Computed values

crystal, space group, system, method, result
yttrium nickel gold boride (YNi3AuB), P-31m, "Se_B, 1 in 6", DFT (r2SCAN), lattice constant a 5.176 Å; lattice constant c 7.203 Å; mean distance from the doped site to its 6 nearest neighbours 2.222 Å; change in volume per atom 3.338 %
SiGe, P-4m2, "Sb_Ge (next to 4 Si), 1 in 32", DFT (r2SCAN), lattice constant a 3.941 Å; lattice constant c 11.06 Å; mean distance from the doped site to its 4 nearest neighbours 2.578 Å; change in volume per atom 0.601 %